Q: What does r2SCAN+D3(BJ) give for Re<sub>2</sub>S<sub>5</sub>Te<sub>3</sub>W<sub>2</sub> [P3m1, trigonal]?
A: The volume is 20 Å³/atom.

Q: What does DFT (r2SCAN) give for Hf<sub>5</sub>Ta<sub>4</sub> [P-3m1, trigonal]?
A: The formation energy is 0.2 eV/atom.

Task: estimate the OFR2 result for HfIr5Cd4 [P4/mmm].
Answer: density of states within about 0.2 eV of the Fermi level 0.565 states/eV per atom

Task: estimate the rVV10 result for Br<sub>5</sub>ClTi<sub>2</sub> [Amm2, orthorhombic].
Answer: lowest optical phonon at the zone centre (negative if imaginary) 50.22 cm⁻¹

Q: What does PET-OMat-S (machine-learned potential) give for vacancy-ordered double perovskite Rb2SnCl6 [Fm-3m]?
A: The shear modulus (Hill average) is 5.20 GPa, the Young's modulus (Hill average) is 13.26 GPa, the elastic constant C11 is 15.12 GPa, the elastic constant C12 is 7.10 GPa, the elastic constant C44 is 6.20 GPa and the Poisson's ratio (Hill average) is 0.274.

Task: estimate the DFT (r2SCAN) result for AlCu<sub>2</sub>FeO<sub>4</sub> [P-3m1, trigonal] (remark: doubtful: the run may have ended in a false, metastable or unconverged electronic or spin state).
Answer: largest spin moment on one atom 1.022 μB

Task: estimate the rev-vdW-DF2 result for Bi<sub>2</sub>PbSe<sub>2</sub>Te<sub>2</sub> [P2/m, monoclinic] (uniaxially strained by -3% along [100]).
Answer: calculated band gap 0.2 eV

Task: estimate the DFT-PBEsol result for AlC<sub>2</sub>Hf<sub>3</sub>Ta<sub>2</sub> [P3m1, trigonal].
Answer: formation energy -0.5 eV/atom